First-principles data

Compound	Case	Theory	Remark	C_Q(¹⁷O) [MHz]	Electric field gradient asymmetry parameter
amorphous InGaZnO4 of low density (5.53 g/cm³)	O atom (bonded to 3 In at 2.02 to 2.12 Å), defect-free, quenched sample 8	r2SCAN	such values missed their lab check; a learned potential made the glass	5.19	0.33